First-principles data

Compound	Symmetry	Case	Theory	Result	experiment
TaMn2Ga	P4/mmm	+3.6% biaxial strain in the (001) plane, other dimensions held	DFT-PBEsol	DOS within ~0.2 eV of EF 0.721 states/eV per atom; average Fermi velocity 2.250 10⁵ m/s; degree of spin polarisation around EF -68.61 %; largest atomic spin magnetic moment 1.335 μB; E_MCA (positive: easy axis, negative: easy plane) 0.336 meV atom⁻¹; E_MCA/V (easy axis positive) 3.838 MJ/m³	-
ZrSc₈C₆	R3̄	1.5 GPa	DFT-r2SCAN	a-axis length 5.778 Å; length of lattice vector c 25.02 Å; D_calc 3.601 g/cc; average nearest-neighbor distance 2.243 Å; average distance from the C site to its 6 nearest neighbors 2.304 Å	-
GaCuAu₂	P4/mmm	-	DFT-r2SCAN	DOS within ~0.2 eV of EF 0.270 states/eV per atom; average Fermi velocity 11.41 10⁵ m/s	-
Ti2GaN	P63/mmc	+2.25% uniaxial strain along [0001], other dimensions held	DFT-PBEsol	DOS within ~0.2 eV of EF 0.416 states/eV per atom; strain energy Es 5.769 meV atom⁻¹; uniaxial tensile stress (negative in compression) 6.339 GPa	-
HfWNbC3	P3m1	-	DFT-PBEsol	DOS within ~0.2 eV of EF 0.345 states/eV per atom	-
Ru₂O₂BrCl₃	C2	-	rev-vdW-DF2	ΔEf -0.89 eV atom⁻¹	-
HfBaAs₂O₈	P3̄m1	-	DFT-HSE06	theoretical minimum direct band gap 5.940 eV	-
Ti4InSiC2	P-6m2	-	DFT-HSE06	DOS within ~0.2 eV of EF 0.287 states/eV per atom; shear modulus (VRH average) 123.0 GPa; Young's modulus (Voigt–Reuss–Hill average) 294.0 GPa; elastic constant C11 330.5 GPa; elastic constant C12 82.30 GPa; elastic constant C13 77.26 GPa	-
NiCo₂Zr₂	Immm	(001) biaxial strain, ε = -1.6%	MACE-MPA-0 (machine-learned potential)	V/N 15.0 Å³ per atom	-
CuSrSb	P6₃/mmc	-	HISS+SOC	theoretical bandgap energy 0.49 eV	-
Ca₂N₂I	C2/c	-	PET-MAD-S 1.6 (machine-learned potential)	V/N 20.3 Å³ per atom	-
Pd4AuCuSn4	Pm	+2.4% uniaxial strain along [010]	DFT-PBEsol	V/N 18.7 Å³ per atom	-
alpha-PbCsBr₃	-	under uniaxial strain of -3% in the [001] direction	DFT-PBEsol	D_calc 4.882 g/cc; average nearest-neighbor distance 3.134 Å; smallest first-neighbour distance of cesium 4.094 Å; distance from cesium to the furthest atom in its first coordination sphere 4.163 Å; average lateral strain 0.358 %	unstrained PbCsBr3 (orthorhombic, Pnma): density = 4.86 g/cm³
Al₃CoAg₂Mo₂	P4mm	-	DFT-r2SCAN	net magnetization 0.30 μB per atom	-
PbCuLa	P6₃mc	(101̄0) biaxial strain, ε = +0.75%	DFT-r2SCAN	length of lattice vector c 8.049 Å; D_calc 8.826 g/cc; average nearest-neighbor distance 2.885 Å; smallest first-neighbour distance of copper 2.762 Å; distance from copper to the furthest atom in its first coordination sphere 3.453 Å; strain perpendicular to the (101̄0) plane -0.558 %	-
Ga₂In₅As₂Sb₅	R3m	1 GPa	DFT-r2SCAN	DOS within ~0.4 eV of EF 0.049 states/eV per atom	-